{"formula": "LiSbS3", "sg": "R3c", "xc": "PET-OMAD-S (machine-learned potential)", "formation energy from the elements [eV atom⁻¹]": -0.39}
{"formula": "Ge2 Hf3 Si2 Zr1", "sg": "Pmm2, no. 25", "xc": "optB88-vdW", "remark": "doubtful: it includes the strain energy of another functional's geometry", "formation energy from the elements [eV atom⁻¹]": -0.43}
{"formula": "Ge3 Pt8 Si5", "sg": "Pm, no. 6", "xc": "r2SCAN meta-GGA", "formation energy from the elements [eV atom⁻¹]": -0.61}
{"formula": "Co1 Ni3", "sg": "P4/mmm, no. 123", "xc": "PET-OMat-S (machine-learned potential)", "formation energy from the elements [eV atom⁻¹]": 0.10}
{"formula": "C1 Hf1 O6 Si1", "sg": "P1, no. 1", "xc": "r2SCAN meta-GGA", "remark": "doubtful: it includes the strain energy of another functional's geometry", "formation energy from the elements [eV atom⁻¹]": -2.57}
{"formula": "Cd1 O3 Sn1", "sg": "C2/m, no. 12", "xc": "DFT (PBE)", "formation energy from the elements [eV atom⁻¹]": -1.23}
{"formula": "NbTi5C2N2", "sg": "C2", "xc": "MACE-MPA-0 (machine-learned potential)", "formation energy from the elements [eV atom⁻¹]": -1.09}
{"formula": "Ga1 In1 N2", "sg": "Cm, no. 8", "xc": "DFT (PBEsol)", "formation energy from the elements [eV atom⁻¹]": -0.25}